First-principles data

formula  symmetry  case  functional  remark  defect formation energy [eV]
rock-salt SnTe  Fm-3m  neutral Sn vacancy, 32-atom cell, Sn-rich  LAK  doubtful: it includes the strain energy of another functional's geometry  -0.15
ZrTa<sub>2</sub>C<sub>3</sub>  P-3m1, #164  neutral Zr vacancy, 24-atom cell, chemical potentials of the pure elements  PET-MAD-S 1.6 (machine-learned potential)  -  6.25
α-ZrSi  Pnma  neutral Zr vacancy, 32-atom cell, Zr-rich  DFT-LDA  doubtful: it includes the strain energy of another functional's geometry  4.37
NbWS<sub>2</sub>Se<sub>2</sub>  P-6m2, #187  neutral W vacancy, 24-atom cell, chemical potentials of the pure elements  DFT-LDA  doubtful: it includes the strain energy of another functional's geometry  6.22
ordered Sn<sub>0.125</sub>Ge<sub>0.875</sub>  P-43m, #215  neutral Sn vacancy, 32-atom supercell, Ge-rich conditions  GGA-PBE  -  2.50
ordered Si<sub>1.5</sub>Ge<sub>1.5</sub>N<sub>4</sub>  Pm, #6  neutral N vacancy (site 7 of 8), 28-atom cell, chemical potentials of the pure elements  GGA-PBE  -  2.78
Ni4SiGe3  Pm  neutral Si vacancy, 32-atom cell, from the pure elements  PET-OMat-S (machine-learned potential)  -  1.93
InScZnO<sub>4</sub>  R3m, #160  neutral O vacancy (next to 3 In and 1 Zn), 28-atom cell, chemical potentials of the pure elements  GGA-PBE  doubtful: it includes the strain energy of another functional's geometry  3.79
titanium orthosilicate  P-6m2, #187  neutral O vacancy (next to 2 Si), 36-atom cell, chemical potentials of the pure elements  MACE-MPA-0 (machine-learned potential)  -  5.49
Mg<sub>6</sub>SnAs  Amm2, #38  neutral Mg vacancy (next to 10 Mg and 2 Sn), 32-atom cell, chemical potentials of the pure elements  DFT-LDA  -  0.40
PbGeCSi  R3m, #160  neutral C vacancy, 28-atom cell, chemical potentials of the pure elements  DFT-LDA  doubtful: it includes the strain energy of another functional's geometry  -1.22
Ti<sub>2</sub>CuAl  P4/mmm, #123  neutral Cu-on-Ti antisite (next to 8 Al and 4 Ti), 32-atom cell, chemical potentials of the pure elements  PET-OMat-S (machine-learned potential)  -  0.67
pyrite-type osmium diselenide  -  neutral Os-on-Se antisite, 24-atom supercell, Os-rich conditions  rev-vdW-DF2  doubtful: it includes the strain energy of another functional's geometry  3.26
Hf<sub>2</sub>Zr<sub>2</sub>C<sub>3</sub>  R3m, #160  neutral C vacancy (site 3 of 3), 28-atom cell, chemical potentials of the pure elements  WC  doubtful: it includes the strain energy of another functional's geometry  1.97
ordered Si<sub>0.5</sub>Ge<sub>2.5</sub>N<sub>4</sub>  Pm, #6  neutral N vacancy (site 1 of 8), 28-atom cell, chemical potentials of the pure elements  PW91  doubtful: it includes the strain energy of another functional's geometry  2.11
ordered Ta<sub>0.5</sub>Nb<sub>0.5</sub>N  P-6m2, #187  neutral Ta vacancy, 32-atom cell, chemical potentials of the pure elements  GGA-PBE  -  3.53
ordered Ge<sub>0.75</sub>Si<sub>0.25</sub>  P-1, #2  neutral Ge vacancy (site 6 of 6), 32-atom supercell, Ge-rich conditions  GGA-PBE  -  2.47
In3As2Sb  P1  neutral As-on-Sb antisite (site 2 of 2), 24-atom cell, from the pure elements  SevenNet-0+D3(BJ) (machine-learned potential)  -  -0.28
ordered LiCl<sub>0.75</sub>Br<sub>0.25</sub>  R-3m, #166  neutral Cl-on-Br antisite, 32-atom cell, chemical potentials of the pure elements  r²SCAN  doubtful: it includes the strain energy of another functional's geometry  -0.45
InGaAlSb<sub>3</sub>  Cm, #8  neutral Sb vacancy (next to 1 Al, 1 Ga and 2 In), 36-atom cell, chemical potentials of the pure elements  PET-OMat-S (machine-learned potential)  -  2.21
In<sub>5</sub>AlAs<sub>6</sub>  P3m1, #156  neutral In vacancy (site 5 of 5), 36-atom cell, chemical potentials of the pure elements  DFT-LDA  doubtful  3.09
TiMoSe<sub>2</sub>Te<sub>2</sub>  P3m1, #156  neutral Se-on-Te antisite (next to 3 Mo), 24-atom cell, chemical potentials of the pure elements  r²SCAN  doubtful: it includes the strain energy of another functional's geometry  -0.64
ordered InSe<sub>0.75</sub>S<sub>0.25</sub>  P3m1, #156  neutral Se vacancy (site 2 of 3), 32-atom cell, chemical potentials of the pure elements  PBEsol+D3  doubtful: it includes the strain energy of another functional's geometry  2.46
TiSiC<sub>2</sub>  P3m1, #156  neutral Ti vacancy (site 2 of 4), 48-atom cell, chemical potentials of the pure elements  SevenNet-0 (machine-learned potential)  -  7.23
tin dioxide  Cmmm, #65  neutral O vacancy (site 1 of 2), biaxially strained by -2.4% in the (110) plane, supercell of 24 atoms, oxygen-rich  MACE-MPA-0+D3(BJ) (machine-learned potential)  -  4.52
phenacite-type germanium nitride  -  neutral interstitial O atom, 28-atom supercell, Ge-rich conditions  PBEsol+D3  doubtful: it includes the strain energy of another functional's geometry  0.78
WNbSi<sub>4</sub>  C2/m, #12  neutral W-on-Si antisite (next to 2 Nb, 5 Si and 3 W), 36-atom cell, chemical potentials of the pure elements  GGA-PBE  -  2.66
ordered Sn<sub>0.25</sub>Si<sub>0.75</sub>O<sub>2</sub>  Cmmm, #65  neutral O vacancy (next to 3 Si), 24-atom cell, chemical potentials of the pure elements  MACE-MPA-0 (machine-learned potential)  -  6.47
In<sub>3</sub>P<sub>2</sub>As  P-3m1, #164  neutral In vacancy (next to 3 As and 3 P), 24-atom cell, chemical potentials of the pure elements  LAK  doubtful: it includes the strain energy of another functional's geometry  2.06
Ca6BiSiN2  Fm-3m  neutral Ca vacancy, 40-atom cell, from the pure elements  DFT-LDA  -  4.15
ordered W<sub>0.5</sub>Mo<sub>0.5</sub>S<sub>2</sub>  P-6m2, #187  neutral S vacancy (next to 3 Mo), (0001) biaxial strain ε = +2%, 24-atom cell, relative to the pure elements  DFT-LDA  doubtful: it includes the strain energy of another functional's geometry  3.62
sodium selenate  Fddd, #70  neutral Se vacancy, 28-atom cell, chemical potentials of the pure elements  GGA-PBE  -  10.58